DFT results

Calculations on Te on Mg's site in Sr2MgTeO6 in C2/m (in the growth that favours it most) with r2SCAN with HSE06 band edges (remark: further charges may be stable) yield an E_form (EF at midgap) of 2.09 eV.

Calculations on a native selenium interstitial in Mg2SiSe4 in Pnma, orthorhombic (in the growth that favours it most) with r2SCAN with HSE06 band edges yield an E_form (EF at midgap) of 1.64 eV.

Calculations on a hydrogen-site vacancy in C6H5K2NaO7 in P-1, triclinic (site 2i at 0.28 0.7 0.89, in equilibrium with the phases into which the crystal would decompose) with r2SCAN+rVV10 with HSE06 band edges (remark: further charges may be stable) yield an E_form (EF at midgap) of 1.57 eV.

With r2SCAN with HSE06 band edges, we obtain for Bi vacancy in YBiO3 in R3c (in the growth that favours it most) an E_form (EF at midgap) of 0.26 eV.

With r2SCAN with HSE06 band edges, we obtain for a substitutional oxygen impurity at the sulfur site in paracostibite CoSbS (in the growth that favours it most) an E_form (EF at midgap) of 1.79 eV.

With r2SCAN with HSE06 band edges, we obtain for a silver-site vacancy in delafossite AgInO2 (in equilibrium with the phases into which the crystal would decompose) an E_form (EF at midgap) of 1.73 eV.

With r2SCAN with HSE06 band edges, we obtain for a sodium-site vacancy in Na3SbO3 in I-43m, cubic (in the growth that favours it most) (remark: further charges may be stable) an E_form (EF at midgap) of 1.10 eV.

Calculations on Zr on Sc's site in BiScS3 in P21/m (in the growth that favours it most) with r2SCAN+rVV10 with HSE06 band edges yield an E_form (EF at midgap) of -0.19 eV.